* Nb-Ru-Pt-Sn compound Nb2RuPtSn2 (I-42d, tetragonal), (001) surface plane, top layer RuPt, then Nb2Sn2, from the bulk band edges: r²SCAN electron affinity 3.81 eV
* Mg3BiN (Pm-3m), C on Bi's site: r2SCAN with HSE06 band edges emission width at 300 K (electron capture at charge 0) 0.33 eV
* LiBeN (lithium beryllium nitride) (P21/c, monoclinic), Cu at the Be position (CuBe): r2SCAN with HSE06 band edges unpaired electrons (charge 0) 1, unpaired electrons (charge -1) 0.00
* Ba2SnF8 (C2/m), (010) surface, ending in 2 F over Ba2SnF4: r²SCAN tensile surface stress averaged over directions 0.4 N/m
* In3AsP2 (Cc, monoclinic), (010) surface plane, top layer In2AsP, then In2P2: r2SCAN+rVV10 tensile surface stress averaged over directions 0.6 N/m
* alpha-gallium mononitride, Sn-Sn pair (SnGa–SnGa): HSE binding energy (positive if they attract) (Fermi level at the valence band's top) -0.50 eV, binding energy (positive if they attract) (Fermi level at mid-gap) -0.50 eV, binding energy (positive if they attract) (Fermi level at the conduction band's bottom) -0.37 eV, binding energy (positive if they attract) (between neutral defects) -0.36 eV
* MgAl2Se4 (magnesium aluminum selenide) (R-3m, rhombohedral), (0001) surface plane, top layer Se, then Al, from the bulk band edges: r2SCAN+rVV10 electron affinity 3.45 eV
* SrMg2V2O8 (strontium magnesium vanadium oxide) (I41cd, tetragonal), (110) surface plane, top layer half a layer of O, then O (out of MgV2O4), MgV2O3 (out of MgV2O4), half a layer of O and O, from the bulk band edges: HSE electron affinity 4.57 eV